DFT results

r²SCAN gives the gallium titanium oxide GaTi36O18 in P-3m1 a net spin moment of 0.00 μB per atom.
r²SCAN predicts that ScZr3Fe2Al6 in R3m has a net spin moment of 0.23 μB per atom.